crystal, symmetry, case, method, remark, net magnetic moment μ [μB per atom]
(110)-oriented bcc Fe surface, -, 5.9 Å film, PBEsol, -, 2.5
monoclinic RuCoGeSi, "P2_1, No. 4", -, r2SCAN, -, 0.3
monoclinic FePdSnPb3, "C2, No. 5", -, PBEsol, -, 0.4
CrO2, -, "(001) thin film, about 7 Å thick", PBEsol, -, 0.7
cubic Cu3O4, "Fd-3m, No. 227", -, PBEsol, -, 0.3
orthorhombic Co3Fe2NiP4, "Pmm2, No. 25", -, r2SCAN, -, 0.3
(110)-oriented monoclinic Mn2V2O7 surface, "C2/m, No. 12", 5.0 Å film, PBE+U, -, 0.9
TiFeI6, R3, "sheet, 2 layers", LDA, doubtful, 0.5
rhombohedral TiInO3, "R3c, No. 161", -, SCAN, -, 0.2
(001)-oriented ε-FeSi surface, "P2_13, No. 198", 6.6 Å film, r2SCAN, -, 0.8
Cd2FeCoBr8, -, freestanding sheet, LDA, -, 0.6
hexagonal VSe, "P6_3/mmc, No. 194", -, PBEsol, not the ground state, 1.0
CoNiAl2, -, "(110) film, about 8 Å thick, with Fe for the outermost Al", PBEsol, -, 1.0
trigonal Ba2MnSnO6, "P-3m1, No. 164", -, r2SCAN, -, 0.3
(101)-oriented L10 NiFe surface, "P4/mmm, No. 123", 16.5 Å film, PBE, -, 1.7
L11 PtCo, R-3m, "(11-20) surface, 6.8 Å film", PBEsol, -, 1.2
(110)-oriented Heusler MnNi2Ge surface, "Fm-3m, No. 225", 6.2 Å film, LDA, -, 1.1
(110)-oriented tetragonal CoCuAl2 surface, "P4/mmm, No. 123", 6.1 Å film, vdW-DF-cx, doubtful, 0.0
cubic MnGa, "P2_13, No. 198", -, PBEsol, -, 1.0
orthorhombic V2O2ClBr, "Pmm2, No. 25", "freestanding sheet, 1 layer", PBE+D3(BJ), -, 0.7
trigonal TiMo3C2N2, "P3m1, No. 156", -, r2SCAN, -, 0.1
orthorhombic Hf3Ti3Cr2N8, "Immm, No. 71", -, SCAN, -, 0.3
(100)-oriented orthorhombic MgFeF4 surface, "Cmmm, No. 65", 10.0 Å film, PBEsol, -, 0.7
orthorhombic Co2Ni2PtCuAl6, "Pmm2, No. 25", -, PBE, -, 0.1